## H$_2$O on clean Si(100)-p(2×2) with buckled dimers, coverage 0.85 × 10¹⁴ cm⁻², molecular state
r2SCAN+rVV10 in VASP results
remark: this method missed its lab check
adsorption energy E$_{ads}$ (negative = exothermic): -0.95 eV

## trimethylsiloxy-functionalized α-cristobalite SiO$_2$(101) (2.4 OSiMe3 and 2.4 OH per nm²) with adsorbed HF, coverage 0.61 × 10¹⁴ cm⁻², molecular state
RPBE-D3//r2SCAN+rVV10 results
remark: not checked against measurements; one of several forms of this termination
adsorption energy E$_{ads}$ (negative = exothermic): -0.50 eV

## HBr adsorbed on bare TiN(111), ending in Ti, coverage 1.08 per nm², intact
RPBE results
remark: the same calculation in r2SCAN+rVV10 missed its lab check; the slab's magnetism is unchecked; at best metastable, as a reacted form is lower in r2SCAN+rVV10
adsorption energy E$_{ads}$ (negative = exothermic): -0.10 eV

## MoF6 adsorbed on fluorinated monoclinic HfO2(001), with 7.6 bridging F per nm², coverage 0.95 per nm², intact
RPA+rSE@PBEsol//r2SCAN+rVV10 results
remark: not checked against measurements; partly dissociated, with a bond stretched by over 18%; one of several forms of this termination; the surface is metastable, as it has a lower form; at best metastable, as a reacted form is lower in r2SCAN+rVV10
adsorption energy E$_{ads}$ (negative = exothermic): -1.49 eV

## MeNH2 adsorbed on β-Si3N4(0001) with 6.0 NH2 and 6.0 NH per nm², coverage 0.67 × 10¹⁴ cm⁻², molecular state
ωB97M-V//r2SCAN+rVV10 results
remark: not checked against measurements
adsorption energy E$_{ads}$ (negative = exothermic): -0.34 eV

## TiCl$_4$ adsorbed on hydroxylated β-Ga$_2$O$_3$(010) with 5.8 terminal OH and 5.8 bridging OH per nm², coverage 0.73 × 10¹⁴ cm⁻², molecular state
r2SCAN+rVV10 results
remark: not checked against measurements
adsorption energy E$_{ads}$ (negative = exothermic): -1.85 eV

## PF$_3$ on the mixed cobalt/silicon-terminated CoSi$_2$ (110) surface
r2SCAN+rVV10//rev-vdW-DF2 results
remark: the same calculation in rev-vdW-DF2 missed its lab check
E$_{ads}$ (negative if bound): -1.79 eV
formation energy referenced to gas-phase HF, PH$_3$ and H$_2$: -3.19 eV

## GeH4 adsorbed on amorphous InGaZnO4 with 6.9 OH per nm², coverage 0.86 per nm², intact
rev-vdW-DF2//r2SCAN+rVV10 results
remark: not checked against measurements; one small patch, and a learned potential made the glass; the surface is metastable, as it has a lower form
adsorption energy E$_{ads}$ (negative = exothermic): -0.30 eV

## Sn(NMe2)4 adsorbed on bare monoclinic ZrO2(-111), coverage 0.75 × 10¹⁴ cm⁻², molecular state
HSE06-D3//r2SCAN+rVV10 results
remark: not checked against measurements
adsorption energy E$_{ads}$ (negative = exothermic): -3.43 eV

## Ru(PhEt)(chd) adsorbed on Ru(0001) precovered with 10.1 H per nm², 1.59 nm² cell, PhEt: ethylbenzene, chd: 1,3-cyclohexadiene
optB88-vdW//rev-vdW-DF2 results
remark: the same calculation in rev-vdW-DF2 missed its lab check on clean surfaces; the search may have missed a lower arrangement of the layer
E$_{ads}$ (negative if bound): -1.52 eV
shift in adsorption energy vs. the clean surface (positive if weaker): 0.32 eV

## adsorbed CH$_4$ on Ir(111)
optB88-vdW//rev-vdW-DF2 results
remark: the same calculation in rev-vdW-DF2 missed its lab check
E$_{ads}$ (negative if bound): -0.18 eV

## CO adsorbed on bare rutile SnO2(110), coverage 0.78 per nm², intact
RPBE-D3//r2SCAN+rVV10 results
remark: electrons probably enter the slab's conduction band, so it's sensitive to the cell and method; a lower structure may have been missed; depends on the slab's thickness; a bond of the surface opens
adsorption energy E$_{ads}$ (negative = exothermic): -0.85 eV

## atomic Cl adsorbed on N-terminated ε-TaN(10-11)
optB88-vdW//rev-vdW-DF2 results
remark: the same calculation in rev-vdW-DF2 missed its lab check
E$_{ads}$ (negative if bound): -4.78 eV
E$_f$ (vs. HCl(g), H$_2$(g)): -2.58 eV

## InMe3 adsorbed on a free monolayer of MoS2, coverage 0.72 × 10¹⁴ cm⁻², molecular state
RPBE-D3//r2SCAN+rVV10 results
remark: not checked against measurements
adsorption energy E$_{ads}$ (negative = exothermic): -0.61 eV

## SnCl$_4$ adsorbed on OH-terminated amorphous Al$_2$O$_3$ (7.2 OH nm⁻²), coverage 0.90 × 10¹⁴ cm⁻², molecular state
RPBE-D3//r2SCAN+rVV10 results
remark: not checked against measurements; one small patch, and a learned potential made the glass; the surface is metastable, as it has a lower form
adsorption energy E$_{ads}$ (negative = exothermic): -1.12 eV

## EtOH adsorbed on bare NiSi(010), in the setting Pnma, whose b is the shortest axis, coverage 0.89 per nm², intact
r2SCAN+rVV10 results
remark: not checked against measurements; the thin slab distorts; the surface is metastable, as it has a lower form
adsorption energy E$_{ads}$ (negative = exothermic): -1.20 eV